Task: estimate the DD-r²SCAN + one-dimensional multiphonon theory with HSE06 coupling result for Be on Ga's site next to Mg on Ga's site in wurtzite GaN (P63mc) (net spin 1 μB at charge +1 and 0 μB at charge 0) (remark: one charge is never the lowest (negative U); the spin is unsure; other routes probably dominate; such values missed their lab check badly, and real capture can be far faster).
Answer: σ_n (direct multiphonon, 300 K, q = +1) 9.1e-22 cm²

Task: estimate the HSE06 + one-dimensional multiphonon theory result for In_{Hf}–F_{O} in monoclinic hafnium oxide (on the O site with 3 Hf neighbours at a mean 2.08 Å, net spin 1 μB at charge +1 and 0 μB at charge 0) (remark: the host also self-traps holes; from an extrapolated curve; such values missed their lab check badly, and real capture can be far faster).
Answer: direct multiphonon hole capture cross-section at room temperature, charge state 0 6.2e-16 cm², direct multiphonon hole capture cross-section at 150 K, charge state 0 9.9e-17 cm², direct multiphonon hole capture cross-section at 450 K, charge state 0 1.5e-15 cm², hole trapping coefficient at room temperature via direct multiphonon emission, trap charge state 0 prior to capture 4.1e-09 cm³/s and E_a of the hole-capture cross-section σ_p(T) around 300 K (initial charge state q = 0) 0.06 eV

Task: estimate the DD-r²SCAN + one-dimensional multiphonon theory with HSE06 coupling result for H_{i}–Ga_{Al} in α-alumina (R-3c) (net spin 0 μB at charge +1 and 1 μB at charge 0, in a metastable form at charge 0) (remark: one charge is never the lowest (negative U); from an extrapolated curve; near or past the s-wave limit, so it only shows fast capture; such values missed their lab check badly, and real capture can be far faster).
Answer: σ_n (direct multiphonon, 300 K, q = +1) 3.2e-12 cm²

Q: What does DD-r²SCAN + one-dimensional multiphonon theory with HSE06 coupling give for an Os_{Ti} center in rutile titanium dioxide (P42/mnm) (net spin 1 μB at charge +3 and 2 μB at charge +2) (remark: depends on the cell's size; the host also self-traps holes; depends on where the coupling is taken; such values missed their lab check badly, and real capture can be far faster)?
A: The direct multiphonon hole capture cross-section at room temperature, charge state +2 is 7.8e-16 cm².